| Compound | Case | Functional | Remark | Result |
|---|---|---|---|---|
| pristine W(110) | reaction [C4H9S]* + AlEt3 → Et* + [C4H9S]AlEt2 (AlEt3 = triethylaluminium) at a full inhibitor layer of butanethiol (bound by BuSH → C4H9S* + ½ H2; 6.1 per nm²), less one molecule per cell,, supercell area of 1.48 nm² | optB88-vdW//r2SCAN+rVV10 | not checked against measurements; from a constrained structure, not a true saddle; its electronic state is in doubt; the reference layer relaxed to a lower form | ΔE‡ (from the adsorbed state) 1.57 eV |
| model native oxide of W: a-WO<sub>3</sub>, 4.1 OH nm⁻² | reaction Mo(MeCp)(CO)2(NO) → Mo(MeCp)(CO)(NO)* + CO (Mo(MeCp)(CO)2(NO) = dicarbonyl(methylcyclopentadienyl)(nitrosyl)molybdenum), 1.46 nm² supercell, gas pressure 10 Pa | transition-state theory on r2SCAN+rVV10 | this method missed its lab check on sticking probabilities; a lower path may exist; one patch of a glass that a learned potential made; with estimated vibrations | lg(A/s⁻¹) for the forward reaction of the adsorbed reactant, T = 250 °C 12.6; log10 of the surface reaction rate constant relative to the adsorbed state, k in s⁻¹, T = 250 °C -0.2 |
| clean TiN(100) | reaction GaMe3 → C3H8Ga* + H* (by C-H scission, on the surface's metal atoms; GaMe3 = trimethylgallium) at a full inhibitor layer of aniline (bound by aniline → C6H6N* + ½ H2; 4.5 per nm²), 1.78 nm² supercell, gas pressure 10 Pa | transition-state theory on rev-vdW-DF2//r2SCAN+rVV10 | not checked against measurements; from a constrained structure, not a true saddle; with estimated vibrations | Arrhenius activation energy of the reaction from the adsorbed state at 250 °C 1.90 eV; log10 of the surface reaction rate constant relative to the adsorbed state, k in s⁻¹, T = 250 °C -8.4; decadic logarithm of the reaction probability per incident molecule at 250 °C -22.0 |
| bare Cu(111) | bis(ethylcyclopentadienyl)ruthenium adsorbed on a full inhibitor layer of thiophene (bound by thiophene → C4H3S* + ½ H2; 4.7 per nm²), less one molecule per cell,, 1.48 nm² cell | transition-state theory on rev-vdW-DF2//r2SCAN+rVV10 | not checked against measurements; with estimated vibrations | Arrhenius E<sub>a</sub> for molecular desorption at 250 °C 0.71 eV; log10[k<sub>des</sub>,mol (s⁻¹)] at 150 °C 9.8; log10[k<sub>des</sub>,mol (s⁻¹)] at 250 °C 11.4; log10[k<sub>des</sub>,mol (s⁻¹)] at 350 °C 12.5 |